| compound | symmetry | case | functional | remark | result |
|---|---|---|---|---|---|
| Ti₆O | #163 | isolated Co solute atom | r²SCAN | it replaces Ti; with a chemical potential of -0.03 eV for the replaced atom | heat of solution with respect to the pure elemental solute 1.13 eV |
| 2H-AlN | - | (Be_Al + Ca_Al) complex | HSE | the host may rearrange around Be_Al–Ca_Al(+2) | binding energy of the complex (positive = bound) for p-type limit, E_F = E_v 1.01 eV |